DFT results

DFT (PBEsol) predicts that C incorporated on the N sublattice in P4N3Cl11 (No. 146) (1 in every 6 substituted) has a calculated widest gap near the Fermi level of 2.326 eV and a calculated gap between filled and empty levels of 0.536 eV.

r2SCAN+D3(BJ)-ATM gives a neutral La antisite on the Zr site (site 2 of 2) in La4Zr3O12 (No. 148) (cell size N_atoms = 38) a calculated widest gap near the Fermi level of 3.809 eV and a calculated gap between filled and empty levels of 0.000 eV.